Computed values

r2SCAN+rVV10 predicts that the cubic AuZn(110)/cubic NiSi2(110) interface has a work of separation (WoS) of 2.12 J/m², a shortest interatomic distance across the interface of 2.50 angstrom and a Φ(AuZn) − Φ(NiSi2) of 0.281 eV.